First-principles data

Task: estimate the RPBE on rescaled r2SCAN geometries result for Cl interstitial migration in zirconium disilicide (Cmcm) (in its equilibrium configuration Cl kicks out a host Si atom and occupies its site) (remark: not checked against measurements; reaching this path from the most stable site may cost more).
Answer: migration energy Em within the (010) plane excluding ZPE 1.17 eV and migration energy Em within the (010) plane including r2SCAN ZPE 1.16 eV

Task: estimate the DFT-HSE06 result for a Ba atom occupying a Hf lattice site paired with a F atom occupying an O lattice site in monoclinic hafnia (P2_1/c) (O sublattice position coordinated by 3 Hf atoms, mean separation 2.08 Å, total spin magnetization 1 μB (charge state -2), 0 μB (charge state -3)) (remark: it has rearranged away from the named sites; one charge is never the lowest (negative U); the host also self-traps holes; such values missed their lab check).
Answer: free-to-bound emission linewidth at 0 K (hole capture in charge state -3) 0.49 eV

Task: estimate the r2SCAN on HSE06 geometries result for Li on C's site in C (Fd-3m) (charge 0, spin 3/2, about C3v symmetry, nucleus: C with 4 C at 1.48 to 1.55 Å, 1.48 Å from the atom with the most spin, mean of 3 alike) (remark: in a test radical the isotropic part was over 25% off the all-electron value).
Answer: isotropic HFCC for ¹³C -5.45 MHz and ¹³C anisotropic hyperfine parameter b (A∥ = a + 2b) 1.02 MHz

Task: estimate the r2SCAN on r2SCAN+rVV10 geometries result for a C atom (in C2H6AlO; bonded to 3 H and O) of the adsorbed product of the step O-AlMe2* + H2O2 → O-AlMe(OMe)* + H2O (earlier: AlMe3 monomer binds at O-H and loses Me as CH4) on hydroxylated α-Al2O3(0001) (15.3 bridging OH/nm²) (θ = 0.73 nm⁻²) (remark: the product may have lower forms).
Answer: ground-state partial charge on C from Bader analysis 0.59 e, Bader charge of C with the core hole (hole charge included) -0.54 e and ΔN_Bader of the adsorbate (core-hole state minus ground state, overestimates charge transfer) 0.09

Task: estimate the HSE06 on r2SCAN+rVV10 geometries result for a coherent, periodic (110) multilayer of perovskite-phase BaTiO3 and BaSnO3 (3:1 cation layers per repeat, no external stress) (remark: not checked against measurements).
Answer: total energy relative to the perovskite end members (0.75 BaTiO3 + 0.25 BaSnO3) 0.8 meV per formula unit

Task: estimate the RPBE on rescaled r2SCAN geometries result for interstitial Cl in HfB2 (P6/mmm) (most stable site, Cl taken from Cl2 gas) (remark: not checked against measurements).
Answer: dissolution energy neglecting zero-point vibrations 12.14 eV and dissolution energy with r2SCAN zero-point correction 12.23 eV

Task: estimate the rev-vdW-DF2 result for SiH2I2 adsorbed on Si-terminated C54-TiSi2(111) precovered with 3.9 (Cp) per nm² (supercell area of 1.82 nm²) (remark: an adsorbed state may be short-lived; it may split as it lands; the layer has a lower arrangement that the search missed).
Answer: length of the longest I-Si bond within the adsorbed species 2.46 angstrom and r(Si–H) within the adsorbate 1.49 angstrom

Task: estimate the DFT-HSE06 result for a substitutional Zn atom paired with an interstitial Li atom in c-silicon (charge 0, spin 1/2, about C1 symmetry, nucleus: Si with 4 Si at 2.36 to 2.37 Å, 7.69 Å from the atom with the most spin) (remark: probably depends on the cell's size).
Answer: local spin population from Voronoi analysis 0.024 electrons, net s-electron spin within the atom's projector augmented-wave sphere 0.001 electrons, p-orbital spin population in the atom's PAW sphere 0.010 electrons and atomic d spin population ρd (PAW sphere) 0.001 electrons

Q: What does DFT-HSE06 give for Sn on Ga's site next to interstitial F in InGaZnO4 (P2/m) (with its cations ordered, net spin 1 μB at charge +1 and 0 μB at charge 0) (remark: from an extrapolated curve; such values missed their lab check)?
A: The structural relaxation energy of the q = +1 state from the atomic positions of the q = 0 state is 1.31 eV.

Task: estimate the r2SCAN + transition-state theory result for H interstitial in amorphous In-Ga-Zn-O (In:Ga:Zn = 3:1:1) (averaged over samples) (remark: a learned potential made the glass; the activation energy is too high, to judge by measurements).
Answer: log₁₀(D / cm² s⁻¹) in charge state +1 at 100 °C -18.1 and log₁₀(D / cm² s⁻¹) in charge state +1 at 200 °C -14.5

Q: What does LAK on r2SCAN geometries give for a Ga atom (bonded to 4 O at 1.85 to 1.90 Å) in amorphous In-Ga-Zn-O (In:Ga:Zn = 1:1:4) (non-defective cell, melt-quench realization 5) (remark: such values missed their lab check; a learned potential made the glass; the sign means little, as η is near 1)?
A: The ⁷¹Ga C_Q is -10.5 MHz.

Q: What does HSE06 on r2SCAN geometries give for an O atom (bonded to 3 In and 1 Ga; 3.53 Å from the defect) at interstitial H (charge -1; as a hydroxyl; nearest metals Ga at 2.5 Å, In at 2.6 Å, In at 2.7 Å, Ga at 2.8 Å and In at 3.5 Å) in non-crystalline In-Ga oxide of metal composition In:Ga = 2:1 (remark: such values missed their lab check; a learned potential made the glass; it may ionize in a larger cell; metals trap two of the electrons, and in HSE06 such forms are almost never as stable as charge +1)?
A: The ¹⁷O quadrupolar coupling constant C_Q is 2.71 MHz.